[DFT-r2SCAN] hR24-tungsten triboride, neutral V_B, B-rich chemical potentials: energy of formation = 2.27 eV
[DFT-r2SCAN] θ-Al2O3 in C2/m, Hf on Al's site next to interstitial H: Eb for Hf_Al^• + H_i^• -> (Hf_Al–H_i)^•• (positive means attraction) = -0.56 eV, Eb for Hf_Al^• + H_i′ -> (Hf_Al–H_i)^× (positive means attraction) = 1.31 eV, Eb for Hf_Al^× + H_i′ -> (Hf_Al–H_i)′ (positive means attraction) = 0.79 eV, Eb for Hf_Al′ + H_i′ -> (Hf_Al–H_i)′′ (positive means attraction) = 0.08 eV
[r2SCAN+U] Sr2NiWO6 in I4/m, (101) surface, ending in half a plane of Ni over O: offset of the empty surface band minimum below the bulk CBM = 1.08 eV, mean tensile surface stress (τ11 + τ22)/2 = -1.5 N/m
[DFT-r2SCAN] Sr6Pd2Au in P-31m, (0001)-oriented surface, terminated by 3 Sr, with 2 Pd beneath: WF = 2.65 eV
[DFT-HSE06] As2OS2 in P1: theoretical electronic band gap of a single layer = 2.72 eV
[DFT-r2SCAN] calcite-type gallium borate, (10-14)-oriented surface, O-terminated, with GaBO beneath, from the bulk band edges: E_vac − E_VBM = 8.50 eV
[r2SCAN+U] barium manganate(V) in R-3m: dNN(Mn–O) = 1.67 angstrom, dNN(Ba–O) = 2.62 angstrom
[r2SCAN+rVV10 with HSE06 band edges] ordered Sb2Se1.5S1.5 in Pmc21, S_i, under the most favorable growth conditions for the defect: formation energy in the +2 charge state with the Fermi level at the valence band maximum = 0.08 eV, formation energy in the +1 charge state with the Fermi level at the valence band maximum = 0.67 eV, formation energy in the 0 charge state with the Fermi level at the valence band maximum = 1.00 eV, formation energy in the -1 charge state with the Fermi level at the valence band maximum = 2.62 eV, formation energy in the -2 charge state with the Fermi level at the valence band maximum = 3.17 eV